Computed values

Q: What does PBEsol give for a neutral Si vacancy (next to 4 C) in Si4C3Sn in R3m (32-atom cell, from the pure elements)?
A: The defect formation energy is 5.16 eV.

Task: estimate the AM05 result for a neutral Ta vacancy in a sheet of TaPdNiTe3 (36-atom cell, from the pure elements) (remark: doubtful: it includes the strain energy of another functional's geometry).
Answer: defect formation energy 3.23 eV

Q: What does r²SCAN+D3(BJ) give for a substitutional C impurity at the S site (site 4 of 4) in tantalum copper sulfide Ta2CuS4 in P3m1 (1-in-16 replacement)?
A: The lattice constant a is 3.339 Å, the lattice constant c is 12.56 Å, the mean distance from the doped site to its nearest neighbour is 1.922 Å and the change in volume per atom is -0.892 %.

Task: estimate the r2SCAN result for ordered Ba0.75Sr0.25 in C2/m.
Answer: lattice constant a 9.025 Å, lattice constant b 9.023 Å, lattice constant c 13.50 Å, density 3.202 g/cm³, mean distance to the nearest neighbour 4.496 Å and β of the conventional cell 109.5 °

Task: estimate the r²SCAN+SOC result for a substitutional P impurity at the Sb site (site 4 of 4) in GaIn5As2Sb4 in Pm (1-in-8 replacement).
Answer: density of states within about 0.4 eV of the Fermi level 0.461 states/eV per atom

Task: estimate the PBEsol result for Sb substituting for Mg (site 1 of 3) in Mg3MoO6 in R3 (1 in 21) (remark: doubtful: the cell isn't fully relaxed).
Answer: substitution energy 4.81 eV

Task: estimate the HSE06 result for a substitutional Mg impurity at the Pt site in L12 PtFe3 (1-in-8 replacement).
Answer: net spin moment of the cell 76.99 μB and largest spin moment on one atom 3.255 μB

Q: What does r²SCAN+SOC give for a neutral C self-interstitial in Nb3Ti2CN4 in P-6m2 (40-atom supercell, referenced to the pure elements) (remark: doubtful: it includes the strain energy of another functional's geometry)?
A: The defect formation energy is -0.62 eV.

Q: What does AM05 give for a substitutional Si impurity at the P site (next to 4 Al) in ordered In0.4Al0.6P0.4As0.6 in Cm (1-in-6 replacement)?
A: The calculated widest gap near the Fermi level is 0.847 eV and the calculated gap between filled and empty levels is 0.000 eV.

Task: estimate the rev-vdW-DF2 result for an ultrathin sheet of zirconium tin telluride ZrSnTe4 in Cmc21 (1 ML).
Answer: calculated band gap 0.66 eV

Q: What does r2SCAN give for the (001) face of MoNi2 intermetallic in Cmcm (4.2-Å-thick slab)?
A: The work function is 4.84 eV.

Task: estimate the PET-OMAD-S (machine-learned potential) result for a substitutional Sc impurity at the Hf site in calcium yttrium hafnium phosphide CaY2HfP4 in P2/m (1-in-4 replacement).
Answer: substitution energy 0.08 eV